DFT results

According to HSE06+D3(BJ), an S-vacancy–2H complex near the interface of an amorphous Al2O3 overlayer on monolayer MoS2 (at a depth of 1.5 Å in single-layer MoS2 from interface 1) (remark: one site in one model; one charge is only metastable; this method missed its lab check) has an ε(0/-1) − E_VBM (monolayer MoS2) of 2.24 eV.